Q: What does PET-OMAD-S+D3(BJ) (machine-learned potential) give for InGa$_2$Te$_3$ in #12?
A: The bulk elastic modulus is 31 GPa.

Task: estimate the DFT-r2SCAN result for Sc$_3$GaAlN$_5$ in #44.
Answer: directionally averaged hole effective mass (harmonic mean) 0.441 mₑ

Task: estimate the DFT-PBEsol result for Sc6Te5BrS6 in Imm2 (middle pair).
Answer: DOS within ~0.4 eV of E$_F$ 0.370 states/eV per atom

Q: What does DFT (LDA) give for YB$_2$C (100) in #55 (t$_{film}$ = 10.0 Å) (remark: doubtful: it includes the strain energy of another functional's geometry)?
A: The specific surface energy is 2.95 J/m^2.

Task: estimate the DFT-PBEsol result for Hg$_3$Zn$_5$FeSe$_9$ in #8 (dopants on nearby sites) (remark: doubtful: the moment doesn't fit the electron count, so bands are partly filled on this k-mesh).
Answer: cell spin magnetic moment 8.222 Bohr magnetons and max. atomic spin moment m$_s$ 3.260 Bohr magnetons

Task: estimate the GAM result for a neutral Cu-on-Zr antisite ($\mathrm{Cu_{Zr}}$) in CuMnZrS$_4$ in #74 (28 atoms/cell).
Answer: DOS within ~0.4 eV of E$_F$ 0.414 states/eV per atom, spin polarisation near the Fermi level 63.76 %, cell spin magnetic moment 13.03 Bohr magnetons and max. atomic spin moment m$_s$ 3.931 Bohr magnetons

Task: estimate the DFT-HSE06 result for a neutral Sn self-interstitial ($\mathrm{Sn_{i}}$) in NbSnPtS$_6$ in #156 (36 atoms/cell).
Answer: DOS within ~0.4 eV of E$_F$ 0.159 states/eV per atom

Task: estimate the r²SCAN+rVV10 result for a neutral H interstitial in TaMoS2Te2 in Pm (24-atom cell) (remark: doubtful: the average over energy may be far from the value at the Fermi level itself, and can even change the other way).
Answer: DOS within ~0.4 eV of E$_F$ 0.462 states/eV per atom